When the complex formed by the Li interstitial and a B substitutional in diamond-cubic germanium in Fd-3m, #227 (at the measured lattice, charge 0, atom: Li with 1 B at 2.29 Å and 9 Ge at 2.53 to 2.91 Å, part of the defect) is calculated with HSE06 ΔSCF on r2SCAN geometries (remark: such values missed their lab check, which had only other elements; one k-point can split like atoms by about 0.3 eV), the core-level Li 1s binding-energy shift (relative to interstitial Li at charge +1) is -0.50 eV.